Simulation summary

wurtzite gallium nitride (#186), arsenic substitutional on nitrogen next to a missing gallium atom, charge -2, spin 1/2, about Cs symmetry, nucleus: Ga with 4 N at 1.87 to 1.97 Å, 3.38 Å from the atom with the most spin, mean of 2 alike
functional: DD-PBE0 on HSE06 geometries
remark: the isotropic part lacks core polarization
gallium-69 contact hyperfine constant: -19.2 MHz
axial hyperfine coupling constant b of ⁶⁹Ga (with A∥ = a + 2b): -0.24 MHz